formula & system & theory & remark & transition-state level on the energy profile, with the gas-phase reactant as zero [eV] & change in transition-state energy from the clean surface, with both energies relative to the gas [eV] \\
\hline
reaction Ru(chd)(CO)3* → Ru(chd)(CO)2* + CO* on Ru(10-15) precovered with 1.2 chd per nm² & 1.69 nm² cell, chd: 1,3-cyclohexadiene & rev-vdW-DF2 & this method missed its lab check on clean surfaces' barriers & -3.77 & 0.24 \\